## Cu₅Ge in C2/m, No. 12
HSE06 results
formation energy per atom: 0.0 eV/atom

## Sn₄N₄At₃Br in Fmm2, No. 42
optB88-vdW results
remark: doubtful: it includes the strain energy of another functional's geometry
formation energy per atom: 0.0 eV/atom

## Ca₂InO₃Cl in P4/nmm, No. 129
PBEsol results
formation energy per atom: -2.3 eV/atom

## Nb₂Mo₃ in R3̄m, No. 166
HSE06 results
formation energy per atom: -0.1 eV/atom

## ordered BaAl₂Si₁.₅Sn₀.₅ in P4̄m2, No. 115
r2SCAN results
formation energy per atom: -0.2 eV/atom

## Pt₂Pd₃ in I4/mmm, No. 139
PBEsol results
formation energy per atom: 0.0 eV/atom

## Sr₂SCl₂ in R3̄m, No. 166
r2SCAN+D4 results
formation energy per atom: -2.7 eV/atom

## SrEuCu2As2 in P-3m1
r2SCAN results
formation energy per atom: -1.0 eV/atom

## Au₃SbSe₄ in I4̄2m, No. 121
HSE06 results
formation energy per atom: 0.0 eV/atom

## Hg4S3Te in Amm2
PBEsol results
formation energy per atom: -0.2 eV/atom

## SrCa2Zn3 in P4/mmm
WC results
formation energy per atom: -0.2 eV/atom

## ordered GeS₀.₂Te₀.₈ in R3m, No. 160
r2SCAN results
formation energy per atom: 0.0 eV/atom

## ZrNiZnAl in P3̄m1, No. 164
PET-OMat-S (machine-learned potential) results
formation energy per atom: -0.4 eV/atom

## MgBeZn₄Te₆ in P3m1, No. 156
PET-OMat-S (machine-learned potential) results
formation energy per atom: -0.5 eV/atom

## TiHfCN in Pmm2, No. 25
AM05 results
remark: doubtful: it includes the strain energy of another functional's geometry
formation energy per atom: -0.8 eV/atom

## ordered W₀.₅Mo₀.₅Rh in P4/mmm, No. 123
PBEsol results
formation energy per atom: -0.2 eV/atom

## SrNiAuGa in R3m, No. 160
BEEF-vdW results
formation energy per atom: -0.4 eV/atom

## Ba3Ga2WO9 in P-3m1
LDA results
remark: doubtful: it includes the strain energy of another functional's geometry
formation energy per atom: -2.8 eV/atom

## Sn2Mn2S3Te in Pm
LDA results
formation energy per atom: -0.3 eV/atom

## LaPt₂Si in R3̄m, No. 166
PET-OMAD-S (machine-learned potential) results
formation energy per atom: -1.0 eV/atom

## ordered Ga₀.₂₅Al₀.₇₅P₀.₅Sb₀.₅ in Cm, No. 8
r2SCAN results
formation energy per atom: -0.4 eV/atom

## YNiIn₂ in Cmcm, No. 63
HSE06 results
formation energy per atom: -0.6 eV/atom

## CsAgSnCl₆ in P312, No. 149
AM05 results
remark: doubtful: it includes the strain energy of another functional's geometry
formation energy per atom: -1.1 eV/atom

## ordered Li₂S₀.₅Se₀.₅ in P4/mmm, No. 123
LDA results
formation energy per atom: -1.4 eV/atom

## W4Si7Ge in Imm2
PBEsol results
formation energy per atom: -0.4 eV/atom

## CaSnN2O8 in C2/m
revTPSS results
remark: doubtful: it includes the strain energy of another functional's geometry
formation energy per atom: -0.7 eV/atom

## Sc₄TiVNi₆ in C2/m, No. 12
r2SCAN results
formation energy per atom: -0.4 eV/atom

## Pb6ZnTe7 in I4/mmm
HSE06 results
formation energy per atom: -0.4 eV/atom

## MoWF10 in P-1
LDA results
formation energy per atom: -2.8 eV/atom

## HgSnBiAs in I2₁2₁2₁, No. 24
HSE06 results
remark: doubtful: it includes the strain energy of another functional's geometry
formation energy per atom: 0.0 eV/atom

## HfCuGe in P6₃/mmc, No. 194
PBEsol results
formation energy per atom: -0.5 eV/atom

## CaAl2Te4 in P4/nbm
WC results
formation energy per atom: -0.8 eV/atom